First-principles data

Within LDA, Al7P4As3 in R3m is found to have a hole mass (harmonic mean over directions) of 0.308 m_e.
Bi1 O4 Sb1 in No. 88 was studied in r2SCAN, where its hole mass (harmonic mean over directions) equals 1.426 m_e.